When the neutral barium vacancy (site 2 of 2) in KBa4Bi3O [I4/mcm] (periodic cell with 36 atoms) is calculated with HISS (remark: doubtful: a hybrid seldom loses a moment, so this one has probably kept a false state from its start), the computed largest E_g near the Fermi energy is 0.843 eV, the total spin magnetic moment of the cell is 0.000 μ_B and the maximum atom-resolved spin moment is 0.204 μ_B.